When the (010) surface of Cd3Hg2S2Te3 in Cm (4.4 Å film) is calculated with HSE06 hybrid DFT, the ionization potential (IP) is 6.0 eV.
When a neutral Co-on-Al antisite in κ-Co3AlC in Pm-3m (35-atom cell) is calculated with r2SCAN meta-GGA, the DOS within ~0.4 eV of E_F is 0.485 states/eV per atom, the spin polarization around the Fermi energy is -13.78 %, the net spin magnetization integrated over the cell is 22.25 μ_B and the largest local spin magnetic moment μ_spin is 2.209 μ_B.
We ran r2SCAN meta-GGA on a neutral Mn vacancy defect (Vac_{Mn}) (next to 10 Mn and 2 Si) in Mn8Si in I4/mmm (manganese-rich, 27 atoms/cell) (remark: doubtful: the cells may be in different spin or electronic states, so their differences needn't come from the stated change) and found that its formation energy is -5.0 eV.
As measured, GeTe (R3m) has an electron affinity of 4.2 eV (2e+20 carriers per cm³, from Al-Al2O3-GeTe junction, tunnelling). We ran r2SCAN meta-GGA on a sheet of GeTe in P3m1 (3 ML) (remark: doubtful) and found that its electron affinity χ is 4.4 eV.